formula & symmetry & theory & result \\
\hline
orthorhombic AlAuEu & No. 62 & r²SCAN & states at Fermi level with spin-orbit coupling 0.86 per eV per atom \\
K3Pu2O5F2 & I4/mmm & r²SCAN & states at Fermi level with spin-orbit coupling 0.92 per eV per atom \\
cubic V4SnTe8 & No. 216 & r²SCAN+rVV10 & states at Fermi level with spin-orbit coupling 0.38 per eV per atom \\
tetragonal Ga4Au3Ba & No. 123 & r²SCAN & states at Fermi level with spin-orbit coupling 0.36 per eV per atom \\
monoclinic UHgCuI6 & No. 5 & r²SCAN+rVV10 & states at Fermi level with spin-orbit coupling 0.25 per eV per atom \\
tetragonal AuScAs2 & No. 129 & r²SCAN & states at Fermi level with spin-orbit coupling 0.32 per eV per atom \\
trigonal Ga2Sr3SbO9 & No. 164 & r²SCAN & states at Fermi level with spin-orbit coupling 0.22 per eV per atom \\
MgHf3Mn2 & P4/mmm & r²SCAN & states at Fermi level with spin-orbit coupling 0.30 per eV per atom; cohesive energy with spin-orbit coupling 4.35 eV/atom \\
tetragonal ordered IrIn0.2Al0.8 & No. 123 & r²SCAN & states at Fermi level with spin-orbit coupling 0.25 per eV per atom \\
Sr2PtZn2 & C2/m & r²SCAN & states at Fermi level with spin-orbit coupling 0.60 per eV per atom \\
Au2GeP2 & C2/m & r²SCAN & states at Fermi level with spin-orbit coupling 0.30 per eV per atom \\
hexagonal Al2RuHf6 & No. 189 & r²SCAN & states at Fermi level with spin-orbit coupling 0.91 per eV per atom; cohesive energy with spin-orbit coupling 5.88 eV/atom \\
tetragonal Au4Hf3 & No. 139 & r²SCAN & states at Fermi level with spin-orbit coupling 0.33 per eV per atom \\
La3NiBi & Pnma & r²SCAN+rVV10 & states at Fermi level with spin-orbit coupling 0.29 per eV per atom \\
tetragonal ZnPtSrSi2 & No. 119 & r²SCAN & states at Fermi level with spin-orbit coupling 0.30 per eV per atom \\
monoclinic Hf2Se3 & No. 15 & r²SCAN & states at Fermi level with spin-orbit coupling 0.40 per eV per atom \\
La2RuIr3Si4 & P-4m2 & r²SCAN & states at Fermi level with spin-orbit coupling 0.48 per eV per atom; cohesive energy with spin-orbit coupling 6.21 eV/atom \\
triclinic CeTlH2Br8 & No. 2 & r²SCAN+rVV10 & states at Fermi level with spin-orbit coupling 0.41 per eV per atom \\
Y6BiSe3S2 & C2/m & r²SCAN & states at Fermi level with spin-orbit coupling 0.44 per eV per atom \\
tetragonal SnMg2LaSi & No. 107 & r²SCAN & states at Fermi level with spin-orbit coupling 0.49 per eV per atom \\
trigonal Ga2ZnAu2Ca & No. 164 & r²SCAN & states at Fermi level with spin-orbit coupling 0.31 per eV per atom \\
YbUTe4 & Imm2 & r²SCAN+rVV10 & states at Fermi level with spin-orbit coupling 1.07 per eV per atom \\
NiAuSn4 & P21/c & r²SCAN & states at Fermi level with spin-orbit coupling 0.39 per eV per atom \\
K2TlCu3F12 & C2/m & r²SCAN & states at Fermi level with spin-orbit coupling 0.07 per eV per atom \\
cubic CuRh2Sb & No. 225 & r²SCAN & states at Fermi level with spin-orbit coupling 0.68 per eV per atom \\
orthorhombic V4TaB6 & No. 65 & r²SCAN & states at Fermi level with spin-orbit coupling 0.32 per eV per atom; cohesive energy with spin-orbit coupling 6.61 eV/atom \\
TaCo3B2 & P6/mmm & r²SCAN & states at Fermi level with spin-orbit coupling 0.46 per eV per atom; cohesive energy with spin-orbit coupling 5.96 eV/atom \\
monoclinic Sn4Au2Cu & No. 12 & r²SCAN & states at Fermi level with spin-orbit coupling 0.37 per eV per atom \\
Rh2IrPt & Pmmm & r²SCAN & states at Fermi level with spin-orbit coupling 1.13 per eV per atom; cohesive energy with spin-orbit coupling 5.55 eV/atom \\
Y3MnTe & P21/m & r²SCAN+rVV10 & states at Fermi level with spin-orbit coupling 0.73 per eV per atom \\
Sc3AsTe2 & C2/m & r²SCAN & states at Fermi level with spin-orbit coupling 0.58 per eV per atom \\
MoBi2S & C2/m & r²SCAN+rVV10 & states at Fermi level with spin-orbit coupling 0.30 per eV per atom \\